Simulation summary

compound; space group; case; functional; result
Zr3AlN; Cmcm; -1.5% uniaxial strain along [001]; DFT-r2SCAN; "maximum first-shell Zr–neighbour separation r_max 2.280 angstrom; strain averaged over the two transverse directions 0.407 %"
Hf1 N1 Zr2; Immm; -; DFT-r2SCAN; maximum first-shell Zr–neighbour separation r_max 2.271 angstrom